First-principles data

Within r2SCAN+rVV10, a substrate-free HfO<sub>2</sub> film with a thickness of 6 cation layers, cut parallel to the (001) plane of the polar Pca21 crystal (polar axis c, with 2 HCl taken up on each face per 26 Å² cell, faces named by its polarization as cut) (remark: not checked against measurements; the film left that phase as it relaxed, and what it became depends on the search) is found to have a layer-averaged bond length for cation layer 1 (layer 1 at the positive polar face) of 2.203 angstrom, a layer-averaged bond length for cation layer 2 (layer 1 at the positive polar face) of 2.112 angstrom, a layer-averaged bond length for cation layer 3 (layer 1 at the positive polar face) of 2.111 angstrom, a layer-averaged bond length for cation layer 4 (layer 1 at the positive polar face) of 2.111 angstrom, a layer-averaged bond length for cation layer 5 (layer 1 at the positive polar face) of 2.112 angstrom and a layer-averaged bond length for cation layer 6 (layer 1 at the positive polar face) of 2.203 angstrom. Within r2SCAN+rVV10, a free-standing (001) film of 5 cation layers cut from non-polar orthorhombic (Pbcn) Hf0.5Zr0.5O2 (indexed on a 5.0 × 5.7 × 5.2 Å cell, Hf and Zr in alternate planes, bare) (remark: not checked against measurements) is found to have an average bond length in cation layer 1 from the surface (averaged over both surfaces) of 2.025 angstrom, an average bond length in cation layer 2 from the surface (averaged over both surfaces) of 2.085 angstrom and an average bond length in cation layer 3 from the surface (averaged over both surfaces) of 2.093 angstrom. a free-standing (100) film of 8 cation layers cut from tetragonal (P42/nmc) ZrO2 (indexed on a 3.6 × 3.6 × 5.2 Å cell, at -3% biaxial strain, bare) was studied in r2SCAN+rVV10 (remark: not checked against measurements; the film left that phase as it relaxed, and what it became depends on the search), where its average bond length in cation layer 1 from the surface (averaged over both surfaces) equals 2.119 angstrom, its average bond length in cation layer 2 from the surface (averaged over both surfaces) equals 2.126 angstrom, its average bond length in cation layer 3 from the surface (averaged over both surfaces) equals 2.149 angstrom and its average bond length in cation layer 4 from the surface (averaged over both surfaces) equals 2.136 angstrom.